Simulation summary

cubic BiRhSe (P2$_1$3) / DFT (PBEsol) (remark: without LO-TO splitting) / ω$_{max}$(Γ) 226 cm⁻¹